We ran HSE06@PBE on the (110) surface plane of β-SiC (H-passivated thin film, t = 20.0 Å) and found that its theoretical energy gap is 2.5 eV. When bulk SiC (3C, F-43m) is measured, the band gap is 2.36 eV (approximate).
When the (010) surface of AlTaO4 [Pbcn] (16.9 Å film) is calculated with GGA-PBEsol, the electron affinity (EA) is 3.9 eV.
When GaAlN2 [Cm] is calculated with HSE06@PBE, the theoretical maximum gap around the Fermi energy is 4.287 eV and the theoretical E_LUMO − E_HOMO is 4.287 eV.
When a sheet of SnGeSe2 [Pmc21] (3 layers) is calculated with rev-vdW-DF2 (remark: doubtful), the energy of cleavage is 0.5 J m⁻².
When the (110) surface of IrO2 [Pa-3] (6.9 Å film) is calculated with GGA-PBEsol, the WF is 5.3 eV.
We ran HSE06@PBE on the (010) surface plane of Li2GaAlO4 [C2/m] (7.2 Å thick layer) and found that its theoretical lowest direct band-gap energy E_dir is 4.230 eV.
When the (100) surface plane of PbSi4Ge5 [I-4m2] (6.1 Å thick layer) is calculated with GGA-PBE (remark: doubtful: the cells may differ in a second way, such as a distortion that only some of them made, so their differences needn't come from the stated change), the surface energy per unit area is 0.8 J m⁻².
We ran GGA-PBEsol on P substituting for C (next to 6 Ta) in Ta3TiC4 [Pm-3m] (1 in 16) and found that its electronic density of states near the Fermi level (within about 0.4 eV) is 0.308 states/eV per atom.
We ran r²SCAN on the (110) surface plane of B20 PtAl [P213] (3.4 Å thick layer) (remark: doubtful: it includes the strain energy of another functional's geometry) and found that its surface energy per unit area is 1.7 J m⁻².
We ran r²SCAN on Cd4Se3Te [P4/mmm] (remark: doubtful: the average over energy may be far from the value at the Fermi level itself, and can even change the other way) and found that its electronic density of states near the Fermi level (within about 0.4 eV) is 0.221 states/eV per atom.
When the (110) surface of Heusler VMn2Al [Fm-3m] (4.1 Å film) is calculated with GGA-PBEsol (remark: doubtful), the net magnetic moment μ is 0.7 μ_B/atom.
We ran r²SCAN on a sheet of Sn2PtSSe5 [Cm] (1 layer) (remark: doubtful) and found that its electron affinity (EA) is 4.6 eV.
When Ga2NAs [Pmc21] is calculated with RPBE, the electronic density of states near the Fermi level (within about 0.4 eV) is 0.053 states/eV per atom.
When NaSr3SbO6 [R-3c] is calculated with B3LYP, the theoretical energy gap is 4.9 eV.
When a neutral missing Hf atom (V_Hf) in Hf2TaC3 [P-3m1] (24-atom supercell, referenced to the pure elements) is calculated with PET-MAD-S 1.6 (machine-learned potential), the E_f is 7.7 eV.
When NbWSi4 [C2/m] is calculated with GGA-PBE, the formation energy per atom is -0.4 eV per atom.
When the (010) surface plane of HfZrO4 [Pc] (10.1 Å thick layer) is calculated with PBE+rVV10L, the E_vac − E_VBM is 7.1 eV.
We ran GGA-PBEsol on CoCu2 [I4/mmm] (remark: without LO-TO splitting) and found that its highest-frequency Γ mode without LO–TO splitting is 254 cm^-1.
When a neutral Ba vacancy in BaAuInAs2 [P3m1] (30-atom cell) is calculated with HSEsol, the total spin magnetic moment of the cell is 0.000 Bohr magnetons and the maximum spin magnetic moment on a single atom is 0.000 Bohr magnetons.
We ran GGA-PBE on the (010) surface of CdHg2ZnS4 [Cm] (10.3 Å film) and found that its surface energy per unit area is 0.2 J m⁻².
When Lu2VAsS8 [I-4m2] is calculated with GGA-PBE (remark: doubtful: it includes the strain energy of another functional's geometry), the formation energy per atom is -0.9 eV per atom.
When a P dopant on a Te site (P_Te) in 2H-WTe2 (6.25% P doping) is calculated with DFT-LDA, the theoretical maximum gap around the Fermi energy is 0.283 eV and the theoretical E_LUMO − E_HOMO is 0.000 eV. In the lab, WTe2 (1T', 6-layer polytype) shows a band gap of 0.06 eV (quantum spin Hall monolayer on bilayer graphene/6H-SiC, ARPES).
When the (100) surface plane of CaZnBiF [P4/nmm] (4.2 Å thick layer) is calculated with GGA-PBEsol, the surface energy per unit area is 0.4 J m⁻².
We ran r²SCAN on an I dopant on a Se site (I_Se) (next to 2 Sn and 1 Ti) in a sheet of ZrTiSnSe6 (5.56% I doping) (remark: doubtful) and found that its WF is 5.5 eV.
When Ni2CuAu5 [P2/m] is calculated with PET-OMat-S (machine-learned potential), the polycrystalline transverse sound velocity is 1.380 km s⁻¹ and the Debye temperature (elastic) is 186.4 K.
We ran GGA-PBE on the (110) surface plane of stishovite (SiO2) (12.0 Å thick layer) and found that its surface energy per unit area is 1.0 J m⁻². Experimentally, SiO2 (amorphous) has a mean surface energy of 0.27 J/m² (surface enthalpy).
When a sheet of AlGaSe2 is calculated with DFT-LDA (remark: doubtful), the E_vac − E_VBM is 6.0 eV.
We ran SevenNet-0 (machine-learned potential) on monoclinic AlNbO4 [C2/m] and found that its formation energy per atom is -2.8 eV per atom.
We ran PET-OMAD-S (machine-learned potential) on the (100) surface plane of Cd5S3Se2 [I-4m2] (8.4 Å thick layer) and found that its surface energy per unit area is 0.4 J m⁻².
We ran r2SCAN+rVV10 on the (110) surface plane of PbTe [Fm-3m] (18.1 Å thick layer) and found that its surface energy per unit area is 0.5 J m⁻².
We ran r²SCAN on the (110) surface of Li3Mg2 [C2/m] (9.1 Å film) and found that its WF is 3.2 eV.
We ran PW91 on an Al dopant on a Si site (Al_Si) (next to 3 Si and 1 Sn) in Si3Ge2Sn [P3m1] (1 out of 12) and found that its electronic density of states near the Fermi level (within about 0.4 eV) is 0.106 states/eV per atom.